{"compound": "non-crystalline In-Zn oxide of metal composition In:Zn = 1:5", "system": "Zn atom (bonded to 4 O; 2.54 Å from the defect) at an O vacancy holding two H (charge 0; as two H on metals; the missing O was bonded to 2 In and 2 Zn; nearest metals Zn at 1.9 Å, In at 2.2 Å, In at 2.5 Å, Zn at 2.7 Å and Zn at 3.6 Å)", "method": "HSE06 on r²SCAN geometries", "remark": "such values missed their lab check; a learned potential made the glass; the sign means little, as η is near 1", "⁶⁷Zn C_Q [MHz]": 21.1}
{"compound": "non-crystalline Ga-Zn oxide of metal composition Ga:Zn = 2:1", "system": "Zn atom (bonded to 4 O; 3.57 Å from the defect) at an O vacancy (charge 0; the missing O was bonded to 2 Ga and 1 Zn; nearest metals Ga at 1.4 Å, Ga at 1.5 Å, Zn at 2.1 Å, Zn at 3.1 Å and Ga at 3.1 Å)", "method": "r2SCAN", "remark": "such values missed their lab check; a learned potential made the glass", "⁶⁷Zn C_Q [MHz]": -22.6, "EFG asymmetry parameter η": 0.72}
{"compound": "non-crystalline Ga-Zn oxide of metal composition Ga:Zn = 1:1", "system": "Zn atom (bonded to 4 O; 2.11 Å from the defect) at an O vacancy holding one H (charge +1; as H on metal; the missing O was bonded to 1 Ga and 3 Zn; nearest metals Zn at 2.0 Å, Zn at 2.0 Å, Ga at 2.1 Å, Zn at 2.1 Å and Ga at 3.2 Å)", "method": "r2SCAN", "remark": "such values missed their lab check; a learned potential made the glass; the sign means little, as η is near 1", "⁶⁷Zn C_Q [MHz]": 22.9, "EFG asymmetry parameter η": 0.98}
{"compound": "amorphous In-Zn oxide (In:Zn = 1:3)", "system": "Zn atom (bonded to 4 O at 1.92 to 2.05 Å), defect-free, quenched sample 6", "method": "LAK on r²SCAN geometries", "remark": "such values missed their lab check; a learned potential made the glass", "⁶⁷Zn C_Q [MHz]": -17.4}